When a Zn atom (bonded to 4 O; 3.69 Å from the defect) at interstitial H (charge -1; as H on metal; nearest metals Zn at 1.8 Å, In at 1.9 Å, In at 2.3 Å, Zn at 2.8 Å and Zn at 3.2 Å) in indium zinc oxide (amorphous, 1 In per 2 Zn) is calculated with LAK on r2SCAN geometries (remark: such values missed their lab check; a learned potential made the glass; usually not the lowest form at this charge; includes a lasting rearrangement of the glass), the quadrupole coupling C_Q of ⁶⁷Zn is 17.1 MHz.
We ran LAK on r2SCAN geometries on a Zn atom (bonded to 4 O at 1.87 to 2.20 Å) in amorphous Ga-Zn oxide (Ga:Zn = 1:2) (defect-free, quenched sample 6) (remark: such values missed their lab check; a learned potential made the glass; the sign means little, as η is near 1) and found that its quadrupole coupling C_Q of ⁶⁷Zn is -40.1 MHz.
When a Zn atom (bonded to 4 O; 2.85 Å from the defect) at interstitial H (charge +1; as a hydroxyl; nearest metals Zn at 2.3 Å, Zn at 2.4 Å, Zn at 2.8 Å, Zn at 2.8 Å and Zn at 2.8 Å) in indium zinc oxide (amorphous, 1 In per 5 Zn) is calculated with DFT (r2SCAN) (remark: such values missed their lab check; a learned potential made the glass), the quadrupole coupling C_Q of ⁶⁷Zn is -16.1 MHz and the field-gradient asymmetry η is 0.69.
When a Zn atom (bonded to 4 O at 1.93 to 2.03 Å) (the lower in coupling of 2 such) in gallium zinc oxide (amorphous, 1 Ga per 5 Zn) (quenched, defect-free, sample ID 3) is calculated with r2SCAN with semicore states (remark: such values missed their lab check; a learned potential made the glass), the quadrupole coupling C_Q of ⁶⁷Zn is -18.4 MHz.
We ran r2SCAN with semicore states on a Zn atom (bonded to 4 O at 1.98 to 2.05 Å) (the lower in coupling of 2 such) in amorphous In-Zn oxide (In:Zn = 1:3) (defect-free, quenched sample 7) (remark: such values missed their lab check; a learned potential made the glass) and found that its quadrupole coupling C_Q of ⁶⁷Zn is 23.1 MHz.